Calculated properties

- am-HfO2 with a surface OH concentration of 6.7 per nm², Cl atom (bonded to Hf of the surface) of reacted WCl6 (split into Cl5W (on Hf and O) and Cl (on Hf)), adsorbed at a surface density of 0.84 × 10¹⁴ per cm²: PBEsol ΔSCF on r²SCAN+rVV10 geometries (remark: its lab check passed, but had no case like this; one small patch, and a learned potential made the glass; other products may be lower) Cl 2p3/2 binding energy (referenced to the vacuum level of the adsorbate-free surface, calibrated to one measured line) 202.62 eV
- clean (0001) face of Al2O3 in the alpha phase, Cl atom (in Cl3Si; bonded to Si) of the adsorbed product of the step SiCl3* → SiCl2* + Cl* (earlier: Si2Cl6 dissociates at its bond to SiCl3; SiCl3 = trichlorosilyl), adsorbed at a surface density of 0.73 × 10¹⁴ per cm²: PBEsol ΔSCF on r²SCAN+rVV10 geometries (remark: its lab check passed, but had no case like this; the product may have lower forms) Cl 2p3/2 binding energy (referenced to the vacuum level of the adsorbate-free surface, calibrated to one measured line) 204.12 eV